First-principles data

Within HSE06 on r²SCAN+rVV10 geometries, polar o-HfO2 co-doped on the cation sublattice with La (6.25%) and Ta (6.25%) (σ = 0, Hf28La2Ta2O64 SQS (one configuration), lowest path found for P reversal of 32 f.u., no constraint on the path) (remark: the saddle is unconfirmed) is found to have a calculated band gap (at the transition state) of 5.29 eV.
Within HSE06 on r²SCAN geometries, an O atom (bonded to 4 In; 3.63 Å from the defect) at interstitial H (charge -1; as H on metal; nearest metals In at 2.0 Å, In at 2.0 Å, In at 2.7 Å, In at 3.1 Å and In at 3.2 Å) in amorphous In-Zn oxide (In:Zn = 5:1) (remark: such values missed their lab check; a learned potential made the glass; usually not the lowest form at this charge; includes a lasting rearrangement of the glass) is found to have an oxygen-17 quadrupolar coupling C_Q of -1.52 MHz.
The etch step SF6(g) → 4 F (each on 3 Mo) + SF2 (on 2 Mo) (SF6 breaking its S-F bond) on clean Mo(110) (A = 1.12 nm² per surface cell) was studied in r²SCAN+rVV10 (remark: not checked against measurements), where its intrinsic activation energy (relative to the adsorbed reactant) equals 0.08 eV, its transition-state energy vs. reactants at infinite separation equals -0.20 eV, its reverse activation barrier, Ea,rev equals 9.38 eV and its effective activation energy Ea,eff (largest uphill climb from any state to a later one) equals 0.08 eV.
A Zn atom (bonded to 4 O; 3.92 Å from the defect) at an O vacancy holding one H (charge +1; as H on metal; the missing O was bonded to 1 In, 1 Ga and 2 Zn; nearest metals Ga at 1.9 Å, Zn at 2.4 Å, Zn at 2.5 Å, In at 2.8 Å and Ga at 3.3 Å) in amorphous InGaZnO4 generated with a cooling rate of 270 K/ps was studied in LAK on r²SCAN geometries (remark: such values missed their lab check; a learned potential made the glass), where its ⁶⁷Zn NMR quadrupolar coupling parameter C_Q equals -25.4 MHz.
Within r²SCAN+rVV10, the reaction Mg* + SiCl4(g) → [1 Si in Mg's place, with 2 Cl adsorbed]* + MgCl2(g) at a top Mg atom (originally bonded to 5 O) on clean MgO(100) surface (A = 1.41 nm² per surface cell) (remark: not checked against measurements) is found to have a conversion reaction energy of -0.30 eV.
the gas-phase dissociation W(C2H4)(CO)4⁺ → W(C2H4)(CO)3 + CO⁺ was studied in ωB97M-V//ωB97X-D3(BJ) (remark: not checked against measurements), where its dissociation energy at 0 K equals 8.53 eV.
the unimolecular gas-phase decomposition of the rearranged GaHF2 monocation to GaHF⁺ + F was studied in ωB97M-V//ωB97X-D3(BJ) (remark: not checked against measurements), where its dissociation energy at 0 K equals 3.24 eV.
gaseous InCl2(SMe) was studied in PBE0-D3(BJ), where its shortest centre–ligand In–Cl bond length equals 2.306 Å, its longest In–Cl coordination distance at the In center equals 2.320 Å, its In-S bond distance, center to ligand equals 2.350 Å, its q_IAO of the central In equals 0.90 e and its Bader partial charge on the In centre equals 1.48 e.
Within r2SCAN, S substituting for Sc at the Σ11 (113)[1-10] symmetric tilt grain boundary in L12 Al3Sc (1.81 solute atoms/nm²) is found to have a shortest S-Al contact of 2.34 Å, a shortest S-Sc contact of 2.44 Å and a solute-induced expansion normal to the boundary (relative to the clean boundary) of -0.01 Å.
SnO2 (P42/mnm) with Ta on 3.12% of the Sn sites (8.6×10²⁰ cm⁻³) (periodic array of neutral dopants, at the undoped r2SCAN lattice, no spin-orbit coupling) was studied in LAK on r²SCAN geometries (remark: not checked against measurements; the Fermi level is uncertain), where its Fermi level relative to the conduction band minimum equals 1.039 eV.
Within r2SCAN, H_i-O_i in monoclinic zirconia (charge +1, at a 3-fold site of O, C1 symmetry, local vibrational mode: the 2nd highest of 3, shared by the defect's O and H) is found to have a fractional contribution of the defect's oxygen atom to the kinetic energy of the mode of 0.43, a fractional contribution to the kinetic energy of the mode from one oxygen atom located 1.48 Å from the defect oxygen of 0.42 and a fractional contribution of the defect's hydrogen atom to the kinetic energy of the mode of 0.12.
Within DD-PBE0 on HSE06 geometries, the point defect P_Hf in monoclinic hafnium oxide (charge 0, spin 1/2, about C1 symmetry, nucleus: Hf with 7 O at 2.03 to 2.23 Å, 3.44 Å from the atom with the most spin) (remark: this charge is never the stable one) is found to have a Voronoi spin population of the atom of 0.008 electrons.
Within r2SCAN, an O atom (bonded to 2 In and 1 Zn; to 2 In and 2 Zn without the defect; 2.73 Å from the defect) at an O vacancy holding one H (charge -1; as H on metal; the missing O was bonded to 2 In and 2 Zn; nearest metals In at 1.6 Å, In at 1.9 Å, In at 2.5 Å, Zn at 2.5 Å and Zn at 2.8 Å) in a-InGaZnO (In:Ga:Zn = 5:1:6) (remark: not checked against measurements; a learned potential made the glass; it may ionize in a larger cell; metals trap two of the electrons, and in HSE06 such forms are almost never as stable as charge +1; includes a lasting rearrangement of the glass; without the cell's charged background, about 0.2 eV higher per unit of positive charge; with the core hole its sign may differ) is found to have a ΔEB(O 1s, initial state) with respect to the pristine-film O average of -0.09 eV and an initial-state oxygen 1s core-electron binding energy minus that of the same atom without the defect of 0.04 eV.
adsorbed SnH4 on alpha-cristobalite SiO2(101), 4.9 single SiOH/nm² (0.61 intact molecules per nm²) was studied in r²SCAN+rVV10, where its closest-contact distance between adsorbate Sn and surface O atoms not bonded to each other equals 3.38 Å and its largest change in Sn-H bond length on adsorption equals 0.005 Å.
wurtzite Al0.83Sc0.17N alloyed with Lu at 16.7% of the cation sites (fully relaxed, single Al32Sc8Lu8N48 SQS) was studied in r²SCAN+rVV10, where its mean BEC of Al perpendicular to c equals 2.63 e, its mean Z*zz of Al (z ∥ c) equals 2.73 e, its mean BEC of Lu perpendicular to c equals 2.83 e, its mean Z*zz of Lu (z ∥ c) equals 3.12 e, its mean BEC of Sc perpendicular to c equals 3.06 e and its mean Z*zz of Sc (z ∥ c) equals 3.30 e.
Within LAK on r²SCAN geometries, an In atom (with a share of the trapped electrons; neighbours O at 2.07, 2.17, 2.21 and 2.23 Å; nearest metal Zn at 3.04 Å; 1.83 Å from the defect) at an O vacancy holding one H (charge -1; as H on metal; the missing O was bonded to 1 Ga and 2 Zn; nearest metals In at 1.6 Å, In at 1.8 Å, Zn at 1.9 Å, Zn at 3.5 Å and In at 3.6 Å) in a-InGaZnO (In:Ga:Zn = 5:1:3) (remark: such values missed their lab check, which had only other elements; a learned potential made the glass; it may ionize in a larger cell; metals trap two of the electrons, and in HSE06 such forms are almost never as stable as charge +1) is found to have a ¹¹⁵In quadrupolar coupling constant C_Q of -287 MHz and an EFG tensor asymmetry of 0.47.